Computed values

At the r²SCAN + spin-orbit coupling level, holes in Se3 Ta1 (space group P2$_1$/m, monoclinic) (remark: The undoped crystal's own electrons and holes change the coefficient by 10 μV/K or more up to 10²⁰ per cm³ at 300 K, up to 10²¹ at 600 K and up to 10²¹ at 900 K, and the second set's often at heavier doping and lower temperature too. Those values hang on the overlap, and on giving electrons and holes the same relaxation time. r2SCAN can close a real gap. HSE06 gives these bands no gap) shows a S (900 K, doping 1e+18 cm⁻³) of 17 uV/K and a S (900 K, doping 1e+19 cm⁻³) of 18 uV/K.
According to HSE06 + spin-orbit coupling, holes in C2 Cs1 N5 (space group C2/c, monoclinic) (remark: The holes are so heavy that they may hop rather than move in bands, which the calculation assumes) has a S (900 K, doping 1e+18 cm⁻³) of 790 uV/K, a S (900 K, doping 1e+19 cm⁻³) of 591 uV/K, a S (900 K, doping 1e+20 cm⁻³) of 392 uV/K and a S (900 K, doping 1e+21 cm⁻³) of 187 uV/K.
At the r²SCAN + spin-orbit coupling level, conduction electrons in Cu4 Mo5 O17 (space group P$\bar{1}$, triclinic) (remark: The undoped crystal's own electrons and holes change the coefficient by 10 μV/K or more up to 10¹⁸ per cm³ at 600 K and up to 10¹⁹ at 900 K, and the second set's often at heavier doping and lower temperature too. Those values hang on the gap, and on giving electrons and holes the same relaxation time. r2SCAN usually makes a gap too narrow. HSE06 gives these bands a gap of 1.65 eV; The electrons are so heavy that they may hop rather than move in bands, which the calculation assumes) shows a S (900 K, doping 1e+18 cm⁻³) of -243 uV/K.
At the HSE06 + spin-orbit coupling level, conduction electrons in Bi4 Ge1 Se7 (space group P$\bar{3}$m1, trigonal) shows a S (900 K, doping 1e+18 cm⁻³) of -82 uV/K.
According to r²SCAN + spin-orbit coupling, electrons in GaAl2(PO4)3 (space group C2) has a S (900 K, doping 1e+21 cm⁻³) of -44 uV/K.
At the HSE06 + spin-orbit coupling level, holes in Sb2 Te3 (space group C2/m, monoclinic) shows a S (900 K, doping 1e+18 cm⁻³) of -14 uV/K.
At the HSE06 + spin-orbit coupling level, holes in Cd1 Cu2 S4 Si1 (space group I$\bar{4}$2m, tetragonal) shows a S (900 K, doping 1e+18 cm⁻³) of 800 uV/K, a S (900 K, doping 1e+19 cm⁻³) of 602 uV/K, a S (900 K, doping 1e+20 cm⁻³) of 404 uV/K and a S (900 K, doping 1e+21 cm⁻³) of 216 uV/K.
According to r²SCAN + spin-orbit coupling, holes in Ba2Ge (space group Pnma) (remark: The undoped crystal's own electrons and holes change the coefficient by 10 μV/K or more up to 10¹⁸ per cm³ at 300 K, up to 10¹⁹ at 600 K and up to 10²⁰ at 900 K, and the second set's often at heavier doping and lower temperature too. Those values, of which some even have their sign reversed, hang on the gap, and on giving electrons and holes the same relaxation time. r2SCAN usually makes a gap too narrow. HSE06 gives these bands a gap of 0.33 eV) has a S (900 K, doping 1e+18 cm⁻³) of -30 uV/K and a S (900 K, doping 1e+19 cm⁻³) of 21 uV/K.
At the HSE06 + spin-orbit coupling level, conduction electrons in F5 K1 Li1 Y1 (space group P2$_1$/c, monoclinic) shows a S (900 K, doping 1e+21 cm⁻³) of -51 uV/K.
According to HSE06 + spin-orbit coupling, conduction electrons in Cu2 La2 O2 Se1 Te1 (space group P4mm, tetragonal) has a S (900 K, doping 1e+18 cm⁻³) of -664 uV/K, a S (900 K, doping 1e+19 cm⁻³) of -467 uV/K, a S (900 K, doping 1e+20 cm⁻³) of -281 uV/K and a S (900 K, doping 1e+21 cm⁻³) of -147 uV/K.
According to HSE06 + spin-orbit coupling, holes in Al1 Mn1 Si1 (space group Pnma, orthorhombic) has a S (900 K, doping 1e+18 cm⁻³) of 797 uV/K, a S (900 K, doping 1e+19 cm⁻³) of 599 uV/K, a S (900 K, doping 1e+20 cm⁻³) of 402 uV/K and a S (900 K, doping 1e+21 cm⁻³) of 219 uV/K.
According to r²SCAN + spin-orbit coupling, conduction electrons in monoclinic MoTe$_2$ (remark: The undoped crystal's own electrons and holes change the coefficient by 10 μV/K or more up to 10²⁰ per cm³ at 300 K, up to 10²¹ at 600 K and up to 10²¹ at 900 K, and the second set's often at heavier doping and lower temperature too. Those values hang on the overlap, and on giving electrons and holes the same relaxation time. r2SCAN can close a real gap) has a S (900 K, doping 1e+18 cm⁻³) of -4 uV/K and a S (900 K, doping 1e+19 cm⁻³) of -4 uV/K.
According to r²SCAN + spin-orbit coupling, holes in 8H-ZnS (space group P6$_3$mc, hexagonal) has a S (900 K, doping 1e+18 cm⁻³) of 729 uV/K, a S (900 K, doping 1e+19 cm⁻³) of 531 uV/K and a S (900 K, doping 1e+21 cm⁻³) of 155 uV/K.
At the r²SCAN + spin-orbit coupling level, holes in K4 P3 (space group Cmcm, orthorhombic) (remark: The undoped crystal's own electrons and holes change the coefficient by 10 μV/K or more up to 10²¹ per cm³ at 300 K, up to 10²¹ at 600 K and up to 10²¹ at 900 K, and the second set's often at heavier doping and lower temperature too. Those values, of which some even have their sign reversed, hang on the overlap, and on giving electrons and holes the same relaxation time. r2SCAN can close a real gap. HSE06 gives these bands no gap) shows a S (900 K, doping 1e+20 cm⁻³) of 3 uV/K and a S (900 K, doping 1e+21 cm⁻³) of -6 uV/K.
At the HSE06 + spin-orbit coupling level, holes in Al2Se5 (space group C2/m) shows a S (900 K, doping 1e+18 cm⁻³) of 720 uV/K, a S (900 K, doping 1e+19 cm⁻³) of 522 uV/K, a S (900 K, doping 1e+20 cm⁻³) of 325 uV/K and a S (900 K, doping 1e+21 cm⁻³) of 137 uV/K.
According to r²SCAN + spin-orbit coupling, holes in As1 In1 Te3 (space group P2$_1$/m, monoclinic) (remark: The undoped crystal's own electrons and holes change the coefficient by 10 μV/K or more up to 10²⁰ per cm³ at 300 K, up to 10²¹ at 600 K and up to 10²¹ at 900 K, and the second set's often at heavier doping and lower temperature too. Those values, of which some even have their sign reversed, hang on the overlap, and on giving electrons and holes the same relaxation time. r2SCAN can close a real gap. HSE06 gives these bands a gap of 0.09 eV) has a S (900 K, doping 1e+20 cm⁻³) of -16 uV/K.
According to r²SCAN + spin-orbit coupling, holes in S4 Sn5 Te1 (space group C2/m, monoclinic) (remark: The undoped crystal's own electrons and holes change the coefficient by 10 μV/K or more up to 10¹⁹ per cm³ at 300 K, up to 10¹⁹ at 600 K and up to 10²⁰ at 900 K, and the second set's often at heavier doping and lower temperature too. Those values hang on the gap, and on giving electrons and holes the same relaxation time. r2SCAN can close a real gap. HSE06 gives these bands no gap) has a S (900 K, doping 1e+18 cm⁻³) of 9 uV/K.
According to HSE06 + spin-orbit coupling, holes in O1 Zn1 (space group P6$_3$mc, hexagonal) has a S (900 K, doping 1e+18 cm⁻³) of 802 uV/K, a S (900 K, doping 1e+19 cm⁻³) of 603 uV/K, a S (900 K, doping 1e+20 cm⁻³) of 406 uV/K and a S (900 K, doping 1e+21 cm⁻³) of 216 uV/K.
According to r²SCAN + spin-orbit coupling, holes in BaCu4As2 (space group R-3m) (remark: The undoped crystal's own electrons and holes change the coefficient by 10 μV/K or more up to 10²¹ per cm³ at 300 K, up to 10²¹ at 600 K and up to 10²¹ at 900 K, and the second set's often at heavier doping and lower temperature too. Those values, of which some even have their sign reversed, hang on the overlap, and on giving electrons and holes the same relaxation time. r2SCAN can close a real gap) has a S (900 K, doping 1e+18 cm⁻³) of -4 uV/K, a S (900 K, doping 1e+19 cm⁻³) of -4 uV/K, a S (900 K, doping 1e+20 cm⁻³) of -3 uV/K and a S (900 K, doping 1e+21 cm⁻³) of 5 uV/K.
According to r²SCAN + spin-orbit coupling, holes in Bi2 Ca1 O5 (space group Cmcm, orthorhombic) (remark: The undoped crystal's own electrons and holes change the coefficient by 10 μV/K or more up to 10²¹ per cm³ at 300 K, up to 10²¹ at 600 K and up to 10²¹ at 900 K, and the second set's often at heavier doping and lower temperature too. Those values, of which some even have their sign reversed, hang on the overlap, and on giving electrons and holes the same relaxation time. r2SCAN can close a real gap. HSE06 gives these bands no gap) has a S (900 K, doping 1e+21 cm⁻³) of -9 uV/K.
According to r²SCAN + spin-orbit coupling, electrons in TaPtS5 (space group Cmcm) (remark: The undoped crystal's own electrons and holes change the coefficient by 10 μV/K or more up to 10²⁰ per cm³ at 300 K, up to 10²⁰ at 600 K and up to 10²¹ at 900 K, and the second set's often at heavier doping and lower temperature too. Those values, of which some even have their sign reversed, hang on the overlap, and on giving electrons and holes the same relaxation time. r2SCAN can close a real gap. HSE06 gives these bands no gap) has a S (900 K, doping 1e+18 cm⁻³) of 5 uV/K, a S (900 K, doping 1e+19 cm⁻³) of 5 uV/K, a S (900 K, doping 1e+20 cm⁻³) of 4 uV/K and a S (900 K, doping 1e+21 cm⁻³) of -4 uV/K.
At the r²SCAN + spin-orbit coupling level, electrons in YNbPd2Sn2 (space group Pmn21) (remark: The undoped crystal's own electrons and holes change the coefficient by 10 μV/K or more up to 10¹⁹ per cm³ at 600 K and up to 10²⁰ at 900 K, and the second set's often at heavier doping and lower temperature too. Those values hang on the gap, and on giving electrons and holes the same relaxation time. HSE06 gives these bands a gap of 0.54 eV) shows a S (900 K, doping 1e+18 cm⁻³) of -75 uV/K.
According to r²SCAN + spin-orbit coupling, holes in Bi4 S5 Se1 (space group C2/m, monoclinic) (remark: The undoped crystal's own electrons and holes change the coefficient by 10 μV/K or more up to 10¹⁸ per cm³ at 300 K, up to 10²⁰ at 600 K and up to 10²⁰ at 900 K, and the second set's often at heavier doping and lower temperature too. Those values, of which some even have their sign reversed, hang on the gap, and on giving electrons and holes the same relaxation time. r2SCAN usually makes a gap too narrow. HSE06 gives these bands a gap of 0.44 eV) has a S (900 K, doping 1e+20 cm⁻³) of 30 uV/K.
At the HSE06 + spin-orbit coupling level, conduction electrons in Al6 O11 Sr2 (space group Pnnm, orthorhombic) shows a S (900 K, doping 1e+18 cm⁻³) of -528 uV/K, a S (900 K, doping 1e+19 cm⁻³) of -331 uV/K and a S (900 K, doping 1e+20 cm⁻³) of -148 uV/K.
At the HSE06 + spin-orbit coupling level, holes in Bi1 La1 O4 (space group C2/c, monoclinic) shows a S (900 K, doping 1e+18 cm⁻³) of 883 uV/K, a S (900 K, doping 1e+19 cm⁻³) of 685 uV/K, a S (900 K, doping 1e+20 cm⁻³) of 487 uV/K and a S (900 K, doping 1e+21 cm⁻³) of 291 uV/K.
At the HSE06 + spin-orbit coupling level, holes in La2Ti2O7 (space group Cmc21) shows a S (900 K, doping 1e+18 cm⁻³) of 823 uV/K, a S (900 K, doping 1e+19 cm⁻³) of 624 uV/K, a S (900 K, doping 1e+20 cm⁻³) of 426 uV/K and a S (900 K, doping 1e+21 cm⁻³) of 233 uV/K.
At the r²SCAN + spin-orbit coupling level, holes in Ru2B3 (space group P63/mmc) (remark: The undoped crystal's own electrons and holes change the coefficient by 10 μV/K or more up to 10²¹ per cm³ at 300 K, up to 10²¹ at 600 K and up to 10²¹ at 900 K, and the second set's often at heavier doping and lower temperature too. Those values hang on the overlap, and on giving electrons and holes the same relaxation time. r2SCAN can close a real gap) shows a S (900 K, doping 1e+18 cm⁻³) of 6 uV/K, a S (900 K, doping 1e+19 cm⁻³) of 6 uV/K, a S (900 K, doping 1e+20 cm⁻³) of 6 uV/K and a S (900 K, doping 1e+21 cm⁻³) of 6 uV/K.
At the r²SCAN + spin-orbit coupling level, electrons in skippenite (Bi2TeSe2) (space group R-3m) (remark: The undoped crystal's own electrons and holes change the coefficient by 10 μV/K or more up to 10¹⁸ per cm³ at 300 K, up to 10¹⁹ at 600 K and up to 10²⁰ at 900 K, and the second set's often at heavier doping and lower temperature too. Those values hang on the gap, and on giving electrons and holes the same relaxation time. r2SCAN usually makes a gap too narrow. HSE06 gives these bands a gap of 0.19 eV) shows a S (900 K, doping 1e+18 cm⁻³) of -24 uV/K and a S (900 K, doping 1e+19 cm⁻³) of -53 uV/K.
At the HSE06 level, conduction electrons in Dy1 S2 Tl1 (space group R$\bar{3}$m, rhombohedral) shows a S (900 K, doping 1e+18 cm⁻³) of -737 uV/K, a S (900 K, doping 1e+19 cm⁻³) of -539 uV/K, a S (900 K, doping 1e+20 cm⁻³) of -342 uV/K and a S (900 K, doping 1e+21 cm⁻³) of -165 uV/K.
According to r²SCAN + spin-orbit coupling, holes in Mo1 Ni1 P2 (space group P6$_3$/mmc, hexagonal) (remark: The undoped crystal's own electrons and holes change the coefficient by 10 μV/K or more up to 10²¹ per cm³ at 300 K, up to 10²¹ at 600 K and up to 10²¹ at 900 K, and the second set's often at heavier doping and lower temperature too. Those values, of which some even have their sign reversed, hang on the overlap, and on giving electrons and holes the same relaxation time. r2SCAN can close a real gap. HSE06 gives these bands no gap) has a S (900 K, doping 1e+18 cm⁻³) of -5 uV/K and a S (900 K, doping 1e+19 cm⁻³) of -5 uV/K.
At the HSE06 + spin-orbit coupling level, holes in NaC$_3$H$_2$O$_3$N$_3$·H$_2$O (space group P$\bar{1}$, triclinic) (remark: The holes are so heavy that they may hop rather than move in bands, which the calculation assumes) shows a S (900 K, doping 1e+18 cm⁻³) of 821 uV/K, a S (900 K, doping 1e+19 cm⁻³) of 623 uV/K, a S (900 K, doping 1e+20 cm⁻³) of 424 uV/K and a S (900 K, doping 1e+21 cm⁻³) of 223 uV/K.
According to HSE06 + spin-orbit coupling, holes in rock-salt LuN has a S (900 K, doping 1e+18 cm⁻³) of 264 uV/K, a S (900 K, doping 1e+19 cm⁻³) of 427 uV/K, a S (900 K, doping 1e+20 cm⁻³) of 247 uV/K and a S (900 K, doping 1e+21 cm⁻³) of 105 uV/K.